DFT results

Compound; Space group; Case; Functional; Remark; Result
elementary step CH₃N(CH₃)CH₂CH(O)N(CH₃)CH₃* + * → CH₃N(CH₃)CH₂CHN(CH₃)CH₃* + O* on Co(0001); -; -; rev-vdW-DF2; -; "C-O distance in the transition state (breaking bond) 2.36 Å; magnitude of the transition state's imaginary frequency (rigid slab) 49 cm-1; net Bader charge on the adsorbate in the transition state -0.47 e; zero-point correction to the forward barrier -0.06 eV"
ligand-exchange pathway from SiHCl(CH₂CH₃)₂ + Zn(C₂H₅)₂ to SiH(CH₂CH₃)₃ + Zn(C₂H₅)Cl in the gas phase; -; -; ωB97X-D3(BJ); -; "Si-Cl distance (reacting bond in the first reactant) 2.07 Å; Si-Cl Mayer bond order (reacting bond in the first reactant) 1.09; Hirshfeld charge on the Si in the first reactant 0.36 e; Zn-C distance (reacting bond in the second reactant) 1.96 Å; Zn-C Mayer bond order (reacting bond in the second reactant) 0.97; Hirshfeld charge on the Zn in the second reactant 0.48 e"
the gas-phase dissociation TaCl4(hfac) → TaCl3(hfac) + Cl; -; hfac: hexafluoroacetylacetonato; B2GP-PLYP-D3(BJ)//ωB97X-D3(BJ); not checked against measurements; bond dissociation energy at 0 K 3.40 eV
atomic P on the Si-terminated C49-TiSi2(021) surface; -; axes a < c < b, 1.2 P atoms/nm², most stable site; rev-vdW-DF2; the real surface would probably be partly covered by its own adatoms; "height of P above the clean surface's top atoms 1.00 Å; distance from P to the nearest Si 2.19 Å; Bader charge of P -1.16 e"
monoclinic hafnium(IV) oxide; P2₁/c, monoclinic; hafnium-site niobium complexed with hafnium-site silicon, charge -2, spin 1/2, about C1 symmetry, nucleus: O with 1 Si at 1.68 Å and 2 Hf at 2.11 to 2.19 Å, 4.43 Å from the atom with the most spin; PBEsol on HSE06 geometries; may be spin-contaminated; "isotropic ¹⁷O hyperfine coupling a 57.8 MHz; axial ¹⁷O hyperfine coupling b (A∥ = a + 2b) 7.72 MHz; quadrupole coupling eQVzz/h of ¹⁷O -3.06 MHz; net spin on the atom (in its Voronoi cell) -0.049 electrons"
the aqueous oxidation of the Si-H bond of SiH(GeH3)(OH)-H (a cluster model of SiGe) by peracetic acid; -; 3 further explicit waters, etchant at 1 mol/L, multistep oxidation; ωB97M-V/C-PCM//B3LYP-D4; this method missed its lab check; "Gibbs energy of the reactant complex relative to the separated reactants (25 °C) 24.8 kJ/mol; Gibbs energy of the first intermediate relative to the separated reactants (adduct, 25 °C) 78.1 kJ/mol; Gibbs energy of the second intermediate relative to the separated reactants (adduct, 25 °C) 33.8 kJ/mol; Gibbs energy of the third transition state relative to the separated reactants (H-O forms, Si-H breaks, O-O breaks and 3 H transfers, 25 °C) 108.9 kJ/mol; Gibbs energy of the product complex relative to the separated reactants (25 °C) -420.9 kJ/mol"
rocksalt magnesium monoxide; -; magnesium-site chromium, charge +2, spin 1, about C2h symmetry, nucleus: O with 6 Mg at 2.09 to 2.12 Å, 3.62 Å from the atom with the most spin, mean of 4 alike; r2SCAN on HSE06 geometries; -; "quadrupole coupling eQVzz/h of ¹⁷O -0.14 MHz; net spin on the atom (in its Voronoi cell) -0.002 electrons"
low-density amorphous InGaZnO₄ (5.53 g/cm³); -; "In atom (bonded to 5 O; 3.81 Å from the defect) at an O vacancy with one H 4.3 Å away (charge +1; as H on metal; the missing O was bonded to 3 Ga and 1 Zn; the metals nearest to the vacant site are Ga at 2.1 Å, Zn at 2.2 Å, Ga at 2.4 Å, Ga at 2.5 Å and Ga at 3.1 Å)"; HSE06 on r2SCAN geometries; "such values missed their lab check, which had only other elements; a learned potential made the glass; the structure isn't a minimum in HSE06"; quadrupole coupling C_Q of ¹¹⁵In 121 MHz